DFT results

compound	case	functional	remark	thermodynamic transition level ε(+2/0) referenced to the valence band maximum of monoclinic ZrO$_2$ [eV]
O_i near the m-ZrO$_2$(001)/a-SiO$_2$ interface	2.4 Å into the monoclinic ZrO2 from interface 1, bonded to 1 O at charge +2, bonded to 1 Si + 1 Zr at charge -2	r²SCAN	one site in one model; includes a wider rearrangement of the stack; the defect moves or rebonds away from this site; not converged with the cell's size; its depth differs with its charge; the same calculation in HSE06 missed its lab check	1.38